According to r2SCAN+D4, ClF3GeZn (Pmn2_1) (remark: without LO-TO splitting) has a highest zone-center phonon of 537 cm⁻¹.
According to DFT-r2SCAN, Sc3Ga3Al2O12 (Ia-3d) (remark: without LO-TO splitting) has a highest zone-center phonon of 824 cm⁻¹.